Relaxed structures from a DFT study of these cases:
- a Ge dangling bond (backed by two Si and one Ge) with added SH near the interface of SiO2 on relaxed Si0.25Ge0.75(001)
- a Ge dangling bond (backed by two Si and one Ge) near the interface of SiO2 on relaxed Si0.25Ge0.75(001)

They can include metastable forms and reference structures, such as a clean host or a free molecule. Learned potentials proposed many of the starting structures, and made any amorphous part.

A periodic cell (Ge70H4O72SSi66), relaxed in r2SCAN:
213
Lattice="11.2212 0 0 0 11.2212 0 0.0683 0.5976 30.4881" pbc="T T T"
O 10.55 5.592 0.106
O 11.128 0.329 0.348
O 3.567 11.125 0.435
Ge 6.664 1.181 0.5
Ge 1.66 7.433 0.477
O 5.364 9.3 0.462
Si 4.789 4.822 0.708
Si 6.678 6.382 0.715
Si 0.966 1.491 0.816
Si 10.074 10.381 0.816
Si 9.631 4.503 0.89
Si 5.876 8.369 1.714
Si 2.753 0.374 1.815
Ge 5.656 2.939 1.926
Ge 2.895 5.819 1.858
Ge 8.332 0.191 2.023
Ge 0.085 8.65 1.951
Ge 11.044 3.044 2.104
Ge 8.297 5.75 2.321
Ge 4.159 1.606 3.323
Ge 1.446 4.415 3.324
Ge 4.284 7.265 3.274
Ge 7.034 9.825 3.315
Ge 1.565 10.028 3.306
Ge 9.845 7.277 3.411
Ge 9.695 1.603 3.507
Ge 6.995 4.195 3.585
Ge 0.019 0.14 4.734
Si 2.81 3.009 4.746
Si 2.896 8.623 4.731
Ge 5.57 11.307 4.681
Ge 5.548 5.748 4.782
Ge 0.012 5.788 4.766
Si 8.46 8.615 4.816
Si 8.419 2.941 4.98
Ge 1.413 1.601 6.12
Ge 1.452 7.227 6.111
Ge 7.039 7.172 6.132
Si 4.205 9.974 6.143
Ge 6.976 1.49 6.179
Si 4.154 4.366 6.163
Si 9.839 4.384 6.19
Si 9.836 9.985 6.159
Ge 2.818 0.159 7.529
Ge 5.565 2.961 7.54
Ge 2.794 5.774 7.549
Ge 5.603 8.593 7.526
Ge 11.226 8.597 7.545
Ge 11.225 2.985 7.557
Ge 8.434 5.765 7.563
Ge 8.439 11.345 7.568
Ge 4.174 1.58 8.992
Ge 9.813 1.579 8.98
Ge 7.023 4.336 8.97
Ge 1.41 4.364 8.989
Ge 4.192 7.196 8.965
Ge 9.803 7.2 8.985
Ge 1.422 9.978 8.985
Ge 7.019 9.955 8.978
Si 2.813 2.996 10.378
Si 8.438 2.971 10.369
Ge 5.576 5.748 10.364
Ge 11.183 5.743 10.384
Si 2.825 8.592 10.374
Si 8.393 8.584 10.366
Ge 5.606 11.38 10.383
Ge 11.208 11.373 10.402
Ge 1.413 7.166 11.734
Ge 6.992 7.182 11.75
Si 4.212 9.965 11.738
Si 9.747 9.961 11.714
Ge 1.433 1.611 11.774
Ge 7.044 1.602 11.773
Si 9.786 4.334 11.759
Si 4.18 4.357 11.755
Ge 8.374 5.72 13.124
Ge 11.115 8.541 13.05
Ge 2.881 11.391 13.127
Ge 5.623 3.047 13.162
Ge 11.205 3.005 13.185
Ge 2.798 5.727 13.169
Ge 5.558 8.576 13.174
Ge 8.423 11.356 13.17
Ge 1.333 9.967 14.347
Ge 9.77 7.096 14.53
Ge 4.312 1.591 14.59
Ge 9.787 1.6 14.589
Ge 4.113 7.187 14.611
Ge 7.03 9.918 14.6
Ge 1.416 4.355 14.671
Ge 6.955 4.471 14.684
Si 2.585 8.583 15.828
Si 8.471 8.535 15.946
Ge 0.047 11.367 15.885
Si 2.866 2.926 15.997
Si 8.389 3.006 15.958
Ge 11.184 5.793 16.065
Ge 5.72 11.353 16.07
Ge 5.536 5.95 16.157
Ge 3.602 10.406 16.958
Si 1.946 0.992 17.075
Si 10.319 9.52 17.054
Si 0.778 7.777 17.186
Si 7.229 1.551 17.373
Ge 9.885 4.181 17.437
Si 4.253 4.307 17.384
Si 7.045 7.402 17.48
H 10.919 3.145 17.9
O 8.455 0.918 18.304
O 7.721 6.236 18.384
Si 5.515 2.634 18.55
O 3.277 5.099 18.482
O 6.543 8.548 18.566
O 10.012 9.989 18.606
O 1.743 1.046 18.726
O 0.908 7.594 18.832
O 4.33 1.538 18.874
H 1.954 9.632 18.853
S 3.279 9.612 19.049
Si 8.854 5.424 19.199
Si 9.123 11.107 19.366
Si 2.934 1.582 19.702
O 0.89 5.144 19.691
Si 2.426 4.662 19.794
O 9.903 6.5 19.818
O 2.486 3.093 20
O 6.091 3.071 20.002
Si 0.285 6.625 19.966
Si 6.809 9.157 20.054
O 7.888 10.346 20.068
O 10.091 0.638 20.446
O 8.127 4.671 20.44
O 5.462 9.79 20.7
Si 6.685 4.186 20.993
O 5.617 5.396 21.026
O 3.192 0.944 21.149
O 2.992 5.323 21.14
O 7.288 7.981 21.079
O 0.651 7.167 21.441
O 4.185 7.576 21.382
Si 4.308 6.012 21.731
Si 4.61 9.05 21.876
Si 10.626 11.463 21.936
O 10.026 9.981 22.154
O 1.008 11.351 22.203
O 3.298 9.85 22.345
O 6.865 3.484 22.419
Si 2.622 11.329 22.392
Si 7.064 7.942 22.688
O 10.012 1.278 23.008
Si 0.582 6.946 23.04
O 5.719 8.796 23.061
O 6.939 6.415 23.192
O 4.302 5.753 23.332
O 11.037 5.571 23.398
O 8.322 8.518 23.47
Si 9.772 9.165 23.515
O 2.039 6.967 23.711
O 10.967 8.128 23.738
O 3.104 0.722 23.808
Si 6.625 3.03 23.943
O 5.239 2.233 24.115
O 7.785 1.974 24.331
Si 9.399 1.983 24.325
O 9.868 3.507 24.302
Si 3.27 6.27 24.471
Si 10.176 5.03 24.652
Si 7.224 5.899 24.707
O 9.72 10.149 24.759
Si 4.101 1.396 24.891
O 6.661 4.382 24.855
O 8.824 5.877 24.899
O 2.798 5.005 25.343
O 3.971 7.364 25.429
O 9.905 1.285 25.701
O 3.203 2.436 25.729
O 6.556 6.965 25.741
O 4.763 11.568 25.95
O 11.023 5.119 26.018
Si 10.281 10.963 25.995
O 0.668 10.8 26.126
Si 3.226 3.884 26.415
Si 5.213 7.585 26.444
O 5.243 9.153 26.867
O 4.671 4.207 27.055
Si 4.53 10.575 27.221
O 9.612 10.347 27.338
O 2.927 10.415 27.407
Si 1.456 11.034 27.526
O 2.204 3.867 27.642
Si 10.752 5.072 27.602
O 1.373 1.387 27.843
O 5.01 6.721 27.802
O 9.244 5.579 27.94
O 10.961 3.556 28.176
Si 5.246 5.168 28.212
O 6.809 4.764 28.328
O 0.588 6.101 28.287
Si 1.204 2.879 28.411
Si 10.306 9.774 28.683
O 0.647 10.241 28.686
O 5.064 11.169 28.653
O 10.339 8.172 28.843
Si 8.081 5.437 29.053
Si 0.168 7.099 29.496
O 4.521 4.954 29.643
H 7.415 2.33 29.743
O 7.542 6.837 29.724
O 9.486 10.401 29.922
O 1.584 2.859 29.974
O 8.671 4.48 30.242
Si 5.097 11.343 30.288
H 2.737 9.054 30.447

A periodic cell (Ge70H4O72SSi66), relaxed in r2SCAN:
213
Lattice="11.2212 0 0 0 11.2212 0 0.0683 0.5976 30.4881" pbc="T T T"
O 10.554 5.59 0.104
O 11.134 0.335 0.344
O 3.57 11.128 0.435
Ge 6.667 1.185 0.497
Ge 1.663 7.435 0.477
O 5.369 9.305 0.455
Si 4.79 4.825 0.705
Si 6.678 6.384 0.713
Si 0.972 1.497 0.815
Si 10.079 10.388 0.812
Si 9.632 4.504 0.891
Si 5.879 8.374 1.708
Si 2.757 0.378 1.814
Ge 5.659 2.944 1.924
Ge 2.898 5.821 1.857
Ge 0.088 8.655 1.949
Ge 8.336 0.196 2.02
Ge 11.047 3.047 2.104
Ge 8.299 5.754 2.319
Ge 4.163 1.61 3.322
Ge 1.449 4.418 3.323
Ge 4.288 7.269 3.271
Ge 7.038 9.828 3.311
Ge 1.569 10.032 3.305
Ge 9.849 7.282 3.409
Ge 9.699 1.605 3.506
Ge 6.998 4.199 3.583
Ge 0.022 0.143 4.733
Si 2.814 3.013 4.746
Si 2.899 8.625 4.729
Ge 5.574 11.311 4.679
Ge 0.016 5.793 4.764
Ge 5.552 5.752 4.78
Si 8.463 8.619 4.814
Si 8.422 2.945 4.978
Ge 1.417 1.603 6.119
Ge 1.456 7.23 6.11
Ge 7.043 7.175 6.13
Si 4.209 9.976 6.14
Ge 6.98 1.494 6.178
Si 4.158 4.37 6.163
Si 9.843 4.388 6.188
Si 9.839 9.988 6.158
Ge 2.822 0.161 7.527
Ge 5.569 2.965 7.539
Ge 2.797 5.778 7.55
Ge 5.606 8.596 7.525
Ge 11.231 8.6 7.544
Ge 11.228 2.988 7.556
Ge 8.437 5.769 7.562
Ge 8.443 11.349 7.568
Ge 4.179 1.581 8.99
Ge 9.817 1.582 8.981
Ge 7.027 4.339 8.97
Ge 1.413 4.366 8.988
Ge 4.196 7.199 8.966
Ge 9.808 7.202 8.983
Ge 1.428 9.981 8.985
Ge 7.022 9.958 8.977
Si 2.817 2.995 10.376
Si 8.441 2.974 10.369
Ge 11.186 5.745 10.384
Ge 5.581 5.751 10.364
Si 2.83 8.595 10.377
Si 8.398 8.588 10.363
Ge 5.609 11.382 10.384
Ge 11.214 11.376 10.401
Ge 1.416 7.166 11.734
Ge 6.999 7.187 11.749
Si 4.216 9.969 11.743
Si 9.753 9.964 11.71
Ge 1.438 1.614 11.776
Ge 7.048 1.604 11.774
Si 9.789 4.337 11.761
Si 4.184 4.356 11.75
Ge 11.115 8.541 13.048
Ge 8.38 5.726 13.126
Ge 2.885 11.396 13.134
Ge 5.625 3.049 13.161
Ge 11.21 3.008 13.188
Ge 2.799 5.719 13.165
Ge 5.569 8.582 13.176
Ge 8.432 11.36 13.166
Ge 1.33 9.968 14.348
Ge 9.777 7.098 14.534
Ge 4.32 1.595 14.597
Ge 9.794 1.601 14.592
Ge 4.119 7.182 14.595
Ge 7.044 9.927 14.601
Ge 1.415 4.358 14.678
Ge 6.958 4.473 14.68
Si 2.588 8.569 15.81
Si 8.482 8.54 15.949
Ge 0.045 11.361 15.897
Si 2.862 2.923 16.006
Si 8.398 3.018 15.955
Ge 11.2 5.814 16.076
Ge 5.737 11.361 16.072
Ge 5.534 5.949 16.153
Ge 3.609 10.392 16.932
Si 1.957 0.967 17.073
Si 10.325 9.519 17.077
Si 0.801 7.799 17.213
Si 7.234 1.57 17.368
Ge 9.89 4.196 17.431
Si 4.241 4.312 17.39
Si 7.042 7.409 17.472
H 10.916 3.153 17.9
O 8.456 0.936 18.303
O 7.72 6.252 18.384
Si 5.513 2.643 18.547
O 3.269 5.108 18.497
O 6.509 8.548 18.553
O 9.976 9.983 18.62
O 1.784 0.983 18.733
O 0.923 7.545 18.843
O 4.343 1.528 18.87
H 3.671 8.455 18.856
S 3.031 9.63 18.97
Si 8.847 5.427 19.196
Si 9.097 11.113 19.369
Si 2.951 1.577 19.7
O 0.873 5.114 19.717
Si 2.413 4.649 19.802
O 9.895 6.494 19.833
O 2.472 3.076 19.98
O 6.057 3.093 20.009
Si 0.277 6.602 19.978
Si 6.767 9.174 20.038
O 7.84 10.37 20.056
O 8.11 4.673 20.43
O 10.063 0.644 20.451
O 5.409 9.787 20.68
Si 6.668 4.203 20.992
O 5.61 5.425 21.031
O 3.205 0.919 21.135
O 7.259 8 21.063
O 2.987 5.279 21.159
O 4.117 7.577 21.305
O 0.651 7.146 21.451
Si 4.285 6.026 21.719
Si 4.556 9.039 21.843
Si 10.611 11.469 21.935
O 10.034 9.977 22.15
O 0.995 11.386 22.195
O 3.251 9.836 22.337
O 6.851 3.498 22.417
Si 2.607 11.329 22.385
Si 7.031 7.952 22.671
O 9.987 1.274 23.013
Si 0.557 6.93 23.047
O 5.65 8.751 23.033
O 6.964 6.423 23.177
O 4.294 5.824 23.325
O 11.042 5.538 23.402
O 8.255 8.595 23.459
Si 9.739 9.167 23.506
O 2.006 6.989 23.739
O 10.889 8.082 23.726
O 3.104 0.723 23.797
Si 6.612 3.042 23.94
O 5.221 2.254 24.111
O 7.761 1.974 24.328
Si 9.375 1.978 24.33
O 9.84 3.502 24.316
Si 3.254 6.298 24.477
Si 10.168 5.021 24.658
Si 7.226 5.911 24.698
O 6.657 4.396 24.847
O 9.732 10.142 24.756
Si 4.091 1.402 24.885
O 8.826 5.886 24.902
O 2.807 5.008 25.327
O 3.95 7.381 25.45
O 9.878 1.278 25.704
O 3.191 2.439 25.725
O 6.544 6.98 25.721
O 4.758 11.576 25.942
O 11.02 5.109 26.021
Si 10.276 10.961 25.995
O 0.665 10.816 26.126
Si 3.224 3.89 26.407
Si 5.21 7.595 26.443
O 5.247 9.163 26.867
O 4.668 4.212 27.05
Si 4.529 10.584 27.217
O 9.611 10.337 27.335
O 2.927 10.42 27.402
Si 1.456 11.042 27.526
O 2.2 3.876 27.633
Si 10.751 5.072 27.606
O 1.38 1.393 27.849
O 5.022 6.725 27.799
O 9.243 5.579 27.941
O 10.963 3.558 28.185
Si 5.248 5.17 28.208
O 6.81 4.762 28.326
O 0.588 6.105 28.284
Si 1.209 2.886 28.413
O 5.062 11.18 28.648
Si 10.307 9.774 28.682
O 0.648 10.243 28.682
O 10.34 8.174 28.848
Si 8.08 5.436 29.053
Si 0.17 7.1 29.497
O 4.522 4.958 29.638
H 7.419 2.333 29.74
O 7.541 6.837 29.722
O 9.49 10.408 29.919
O 1.594 2.868 29.975
O 8.671 4.481 30.243
Si 5.1 11.349 30.285
H 2.739 9.054 30.442

A periodic cell (Ge70H4O72SSi66), relaxed in r2SCAN:
213
Lattice="11.2212 0 0 0 11.2212 0 0.0683 0.5976 30.4881" pbc="T T T"
O 10.541 5.593 0.105
O 11.125 0.327 0.346
O 3.565 11.12 0.431
Ge 6.661 1.18 0.497
Ge 1.656 7.43 0.476
O 5.365 9.298 0.454
Si 4.787 4.817 0.707
Si 6.676 6.378 0.712
Si 0.965 1.486 0.819
Si 10.072 10.378 0.815
Si 9.628 4.5 0.892
Si 5.874 8.367 1.708
Si 2.753 0.368 1.813
Ge 5.654 2.937 1.926
Ge 2.892 5.815 1.855
Ge 8.33 0.19 2.019
Ge 0.082 8.648 1.951
Ge 11.042 3.041 2.103
Ge 8.293 5.747 2.32
Ge 4.156 1.603 3.32
Ge 1.444 4.413 3.322
Ge 4.282 7.263 3.27
Ge 7.031 9.823 3.31
Ge 1.563 10.025 3.305
Ge 9.841 7.276 3.409
Ge 9.691 1.601 3.505
Ge 6.991 4.194 3.585
Ge 0.015 0.139 4.732
Si 2.808 3.007 4.744
Si 2.893 8.62 4.729
Ge 5.567 11.305 4.677
Ge 5.544 5.747 4.78
Ge 11.23 5.787 4.763
Si 8.456 8.615 4.813
Si 8.416 2.939 4.978
Ge 1.41 1.6 6.117
Ge 1.448 7.226 6.108
Ge 7.035 7.172 6.129
Si 4.201 9.973 6.138
Ge 6.972 1.489 6.177
Si 4.15 4.366 6.162
Si 9.836 4.384 6.187
Si 9.831 9.985 6.156
Ge 2.815 0.158 7.524
Ge 5.561 2.961 7.537
Ge 2.789 5.774 7.548
Ge 5.597 8.593 7.522
Ge 11.222 8.597 7.542
Ge 11.22 2.985 7.554
Ge 8.43 5.765 7.559
Ge 8.434 11.345 7.566
Ge 4.169 1.58 8.989
Ge 9.808 1.58 8.976
Ge 7.019 4.337 8.967
Ge 1.403 4.365 8.988
Ge 4.187 7.197 8.961
Ge 9.798 7.2 8.982
Ge 1.42 9.979 8.98
Ge 7.01 9.956 8.975
Si 2.807 2.996 10.375
Si 8.433 2.973 10.366
Ge 5.572 5.75 10.358
Ge 11.176 5.744 10.383
Si 2.82 8.593 10.371
Si 8.384 8.585 10.359
Ge 5.6 11.382 10.383
Ge 11.205 11.375 10.395
Si 4.175 4.36 11.747
Ge 1.407 7.168 11.732
Ge 6.988 7.182 11.747
Si 4.205 9.966 11.737
Si 9.74 9.964 11.699
Ge 1.425 1.614 11.771
Ge 7.04 1.606 11.771
Si 9.779 4.336 11.76
Ge 11.096 8.54 13.037
Ge 8.367 5.721 13.128
Ge 2.87 11.391 13.125
Ge 11.2 3.009 13.187
Ge 5.62 3.058 13.157
Ge 2.793 5.726 13.163
Ge 5.555 8.577 13.171
Ge 8.425 11.36 13.16
Ge 1.299 9.975 14.332
Ge 9.763 7.099 14.532
Ge 4.308 1.6 14.575
Ge 9.78 1.605 14.59
Ge 4.107 7.187 14.604
Ge 7.038 9.92 14.585
Ge 1.411 4.363 14.672
Ge 6.944 4.48 14.694
Si 2.556 8.58 15.788
Si 8.466 8.54 15.949
Ge 0.035 11.37 15.894
Si 2.86 2.925 15.99
Si 8.383 3.013 15.962
Ge 5.724 11.358 16.037
Ge 11.188 5.811 16.07
Ge 5.523 5.966 16.174
Ge 3.6 10.398 16.889
Si 1.952 0.98 17.065
Si 10.308 9.525 17.066
Si 0.777 7.801 17.2
Si 7.22 1.547 17.366
Ge 9.886 4.191 17.433
Si 4.242 4.301 17.384
Si 7.044 7.418 17.503
H 10.92 3.153 17.896
O 8.439 0.919 18.314
O 7.713 6.233 18.387
Si 5.514 2.635 18.547
O 3.255 5.058 18.496
O 6.583 8.563 18.606
O 9.968 9.976 18.614
O 1.754 1.045 18.716
O 0.924 7.588 18.836
O 4.315 1.555 18.893
S 3.307 9.427 18.862
Si 8.857 5.43 19.2
Si 9.109 11.111 19.377
H 3.966 10.359 19.557
Si 2.91 1.604 19.707
O 0.876 5.144 19.718
Si 2.41 4.659 19.82
O 9.901 6.516 19.813
O 6.108 3.068 19.994
Si 0.283 6.636 19.971
O 2.455 3.089 20.078
Si 6.818 9.169 20.096
O 7.876 10.377 20.114
O 10.097 0.636 20.447
O 8.137 4.676 20.446
O 5.478 9.794 20.782
Si 6.697 4.178 20.993
O 5.622 5.382 21.032
O 3.18 0.854 21.098
O 2.995 5.34 21.146
O 7.299 7.991 21.117
O 0.644 7.177 21.448
O 4.215 7.57 21.417
Si 4.321 6 21.746
Si 4.632 9.03 21.947
Si 10.623 11.454 21.937
O 10.014 9.975 22.16
O 1.004 11.332 22.215
O 6.873 3.473 22.419
O 3.302 9.826 22.372
Si 2.615 11.303 22.39
Si 7.083 7.927 22.725
O 10.019 1.275 23.007
Si 0.589 6.954 23.046
O 5.738 8.775 23.128
O 6.95 6.395 23.205
O 4.31 5.727 23.344
O 11.033 5.586 23.408
O 8.348 8.487 23.506
Si 9.786 9.165 23.528
O 2.052 6.955 23.705
O 3.111 0.734 23.783
O 10.998 8.148 23.753
Si 6.635 3.018 23.943
O 5.249 2.221 24.114
O 7.796 1.964 24.332
Si 9.41 1.982 24.324
O 9.875 3.506 24.291
Si 3.274 6.256 24.476
Si 10.181 5.026 24.659
Si 7.229 5.881 24.723
O 9.723 10.161 24.762
Si 4.103 1.389 24.884
O 6.667 4.364 24.862
O 8.827 5.863 24.922
O 2.793 4.996 25.349
O 3.975 7.353 25.43
O 9.921 1.293 25.703
O 3.206 2.428 25.724
O 6.557 6.949 25.752
O 4.753 11.55 25.938
O 11.031 5.103 26.023
Si 10.289 10.97 26
O 0.675 10.797 26.13
Si 3.228 3.873 26.416
Si 5.213 7.574 26.449
O 5.246 9.143 26.869
O 4.674 4.198 27.053
Si 4.53 10.564 27.219
O 9.616 10.353 27.34
O 2.929 10.398 27.412
Si 1.461 11.025 27.532
O 2.208 3.855 27.645
Si 10.755 5.06 27.607
O 1.384 1.377 27.85
O 5.004 6.711 27.806
O 9.246 5.567 27.942
O 10.965 3.544 28.18
Si 5.246 5.158 28.214
O 6.81 4.758 28.326
O 0.589 6.091 28.292
Si 1.208 2.869 28.416
O 5.065 11.168 28.646
Si 10.306 9.77 28.683
O 0.649 10.234 28.691
O 10.339 8.167 28.833
Si 8.081 5.429 29.053
Si 0.164 7.095 29.495
O 4.521 4.94 29.643
H 7.412 2.329 29.74
O 7.541 6.831 29.721
O 9.486 10.392 29.922
O 1.588 2.854 29.978
O 8.669 4.474 30.244
Si 5.096 11.342 30.283
H 2.733 9.049 30.443

A periodic cell (Ge70H4O72SSi66), relaxed in HSE06:
213
Lattice="11.2212 0 0 0 11.2212 0 0.0683 0.5976 30.4881" pbc="T T T"
O 10.548 5.598 0.124
O 11.133 0.322 0.367
Ge 6.671 1.175 0.5
Ge 1.664 7.427 0.491
O 5.374 9.295 0.465
O 3.581 11.116 0.453
Si 4.796 4.828 0.727
Si 6.683 6.379 0.739
Si 0.972 1.486 0.81
Si 10.082 10.374 0.827
Si 9.633 4.506 0.905
Si 5.879 8.37 1.72
Si 2.759 0.375 1.818
Ge 5.665 2.935 1.929
Ge 2.9 5.818 1.874
Ge 8.337 0.189 2.026
Ge 0.093 8.647 1.964
Ge 11.055 3.043 2.107
Ge 8.305 5.751 2.342
Ge 4.163 1.608 3.328
Ge 1.454 4.411 3.334
Ge 4.29 7.269 3.282
Ge 7.042 9.822 3.321
Ge 1.574 10.031 3.313
Ge 9.854 7.281 3.426
Ge 9.701 1.602 3.509
Ge 6.999 4.188 3.592
Ge 0.025 0.141 4.737
Si 2.904 8.626 4.738
Ge 5.576 11.306 4.681
Si 2.819 3.01 4.755
Ge 5.555 5.748 4.784
Ge 0.02 5.787 4.773
Si 8.466 8.617 4.826
Si 8.428 2.939 4.985
Ge 1.421 1.599 6.125
Ge 1.462 7.229 6.115
Ge 7.046 7.17 6.136
Si 4.213 9.975 6.147
Ge 6.983 1.488 6.182
Si 4.162 4.368 6.168
Si 9.846 4.383 6.193
Si 9.844 9.987 6.163
Ge 2.826 0.158 7.532
Ge 5.574 2.963 7.541
Ge 5.61 8.593 7.528
Ge 11.235 8.599 7.548
Ge 11.232 2.985 7.559
Ge 2.803 5.775 7.554
Ge 8.442 5.765 7.566
Ge 8.448 11.346 7.572
Ge 4.183 1.58 8.994
Ge 9.821 1.581 8.984
Ge 7.032 4.336 8.973
Ge 1.418 4.363 8.992
Ge 4.201 7.198 8.969
Ge 9.812 7.201 8.987
Ge 1.433 9.978 8.99
Ge 7.027 9.954 8.98
Si 2.821 2.994 10.379
Si 8.447 2.973 10.372
Ge 5.586 5.75 10.366
Ge 11.191 5.744 10.385
Si 2.836 8.593 10.38
Si 8.402 8.585 10.366
Ge 5.615 11.38 10.384
Ge 11.22 11.376 10.404
Ge 1.423 7.165 11.735
Si 4.221 9.967 11.742
Si 9.757 9.962 11.709
Ge 1.442 1.613 11.78
Ge 7.054 1.602 11.773
Si 9.794 4.336 11.759
Si 4.189 4.354 11.75
Ge 7.004 7.185 11.752
Ge 11.12 8.54 13.045
Ge 8.387 5.723 13.126
Ge 2.892 11.392 13.133
Ge 5.631 3.047 13.157
Ge 11.213 3.011 13.188
Ge 2.805 5.718 13.164
Ge 5.571 8.582 13.177
Ge 8.438 11.358 13.164
Ge 1.335 9.965 14.345
Ge 9.785 7.099 14.533
Ge 4.325 1.592 14.593
Ge 9.798 1.601 14.589
Ge 4.121 7.183 14.598
Ge 7.051 9.925 14.599
Ge 1.418 4.363 14.678
Ge 6.965 4.468 14.678
Si 2.589 8.572 15.814
Si 8.491 8.541 15.945
Ge 0.055 11.365 15.886
Si 2.869 2.924 15.992
Si 8.404 3.014 15.956
Ge 11.205 5.82 16.077
Ge 5.546 5.945 16.146
Ge 5.744 11.363 16.068
Ge 3.615 10.401 16.918
Si 1.969 0.974 17.061
Si 10.332 9.529 17.07
Si 0.8 7.81 17.219
Si 7.234 1.572 17.37
Ge 9.904 4.189 17.427
Si 4.246 4.308 17.373
Si 7.058 7.401 17.464
H 10.93 3.143 17.891
O 8.44 0.944 18.322
O 7.748 6.246 18.364
Si 5.51 2.645 18.534
O 3.273 5.099 18.477
O 6.523 8.533 18.546
O 9.978 10.007 18.604
O 1.791 0.993 18.718
O 0.909 7.553 18.847
H 3.681 8.47 18.839
O 4.342 1.533 18.858
S 3.029 9.636 18.946
Si 8.856 5.416 19.191
Si 9.095 11.117 19.371
Si 2.952 1.584 19.689
O 0.885 5.118 19.698
Si 2.423 4.651 19.784
O 9.901 6.474 19.841
O 2.479 3.081 19.97
O 6.052 3.103 19.989
Si 0.28 6.596 19.978
Si 6.772 9.164 20.028
O 7.848 10.354 20.05
O 8.105 4.665 20.415
O 10.058 0.64 20.461
O 5.409 9.78 20.651
Si 6.667 4.196 20.983
O 5.615 5.417 21.045
O 3.203 0.932 21.127
O 3 5.291 21.132
O 7.253 7.999 21.06
O 4.133 7.579 21.314
O 0.651 7.124 21.455
Si 4.288 6.027 21.717
Si 4.565 9.049 21.829
Si 10.62 11.476 21.942
O 10.05 9.988 22.17
O 1.004 11.399 22.19
O 3.261 9.849 22.314
O 6.854 3.477 22.399
Si 2.614 11.338 22.376
Si 7.028 7.965 22.666
O 10.004 1.279 23.022
O 5.661 8.785 23.018
Si 0.549 6.918 23.051
O 6.944 6.444 23.183
O 4.272 5.819 23.32
O 11.027 5.534 23.407
O 8.26 8.596 23.442
Si 9.741 9.164 23.51
O 10.886 8.075 23.72
O 3.114 0.719 23.791
O 1.99 6.974 23.755
Si 6.618 3.033 23.924
O 5.247 2.216 24.099
O 7.783 1.994 24.326
Si 9.393 1.974 24.342
O 9.89 3.485 24.359
Si 3.247 6.292 24.481
Si 10.165 5.019 24.67
Si 7.207 5.906 24.69
O 6.628 4.395 24.819
O 9.717 10.111 24.779
Si 4.106 1.39 24.879
O 8.803 5.854 24.891
O 2.822 5.005 25.341
O 3.95 7.377 25.444
O 9.868 1.25 25.711
O 3.223 2.444 25.712
O 6.536 6.969 25.724
O 4.754 11.564 25.947
O 11.005 5.155 26.033
Si 10.265 10.937 26.007
O 0.653 10.789 26.13
Si 3.236 3.883 26.413
Si 5.204 7.588 26.443
O 5.237 9.154 26.868
O 4.666 4.205 27.082
Si 4.523 10.574 27.221
O 9.605 10.327 27.353
O 2.922 10.416 27.402
Si 1.449 11.029 27.521
O 2.196 3.854 27.623
Si 10.744 5.075 27.615
O 1.366 1.381 27.826
O 5.016 6.721 27.797
O 9.24 5.577 27.965
O 10.958 3.551 28.16
Si 5.247 5.175 28.227
O 0.585 6.088 28.31
Si 1.197 2.87 28.395
O 6.806 4.767 28.35
Si 10.311 9.766 28.693
O 0.648 10.24 28.686
O 5.055 11.162 28.655
O 10.352 8.167 28.853
Si 8.078 5.436 29.076
Si 0.169 7.092 29.512
H 7.423 2.327 29.742
O 4.524 4.981 29.659
O 7.538 6.832 29.748
O 9.499 10.391 29.934
O 1.573 2.844 29.957
O 8.671 4.482 30.262
Si 5.101 11.335 30.291
H 2.741 9.044 30.452
